Computed values

Within r²SCAN+D3(BJ)-ATM, Sr2HfPtO6 (space group C2/m) (+3% (001) biaxial strain) is found to have a calculated band gap of 2.07 eV.

YRhGe3 (space group I4mm) was studied in HSE06, where its elastic constant C33 equals 181.8 GPa, its elastic constant C44 equals 41.09 GPa, its Poisson's ratio (Hill average) equals 0.321, its longitudinal speed of sound in a polycrystal equals 4.879 km/s, its transverse speed of sound in a polycrystal equals 2.506 km/s and its elastic Debye temperature equals 314.6 K.

Hg2Mg4S3Se3 (space group P3m1) was studied in SevenNet-0 (machine-learned potential), where its elastic constant C44 equals 13.73 GPa, its Poisson's ratio (Hill average) equals 0.354, its longitudinal speed of sound in a polycrystal equals 3.926 km/s, its transverse speed of sound in a polycrystal equals 1.867 km/s and its elastic Debye temperature equals 210.1 K.

Within HSE06, Sc4AsSb2Bi (space group P2/m) is found to have a density of states within about 0.2 eV of the Fermi level of 0.105 states/eV per atom, a shear modulus (Hill average) of 43.42 GPa, a Young's modulus (Hill average) of 109.0 GPa, a Poisson's ratio (Hill average) of 0.255, a longitudinal speed of sound in a polycrystal of 4.684 km/s and a transverse speed of sound in a polycrystal of 2.688 km/s.

CsAlSi (space group P-6m2) was studied in GAM, where its calculated smallest direct gap equals 0.645 eV.

Within MACE-MPA-0 (machine-learned potential), Zn2Si2P2SbAs (space group P1) is found to have a transverse speed of sound in a polycrystal of 2.762 km/s and an elastic Debye temperature of 327.6 K.

WSiC2 (space group Pmn21) was studied in HSE06, where its density of states within about 0.2 eV of the Fermi level equals 0.322 states/eV per atom.

InGaBi2S2 (space group Cm) (+2.25% shear strain between [001] and [010]) was studied in HSE06+D3(BJ), where its calculated smallest direct gap equals 0.751 eV, its energy relative to the unstrained cell equals 0.909 meV/atom and its shear stress equals 0.485 GPa.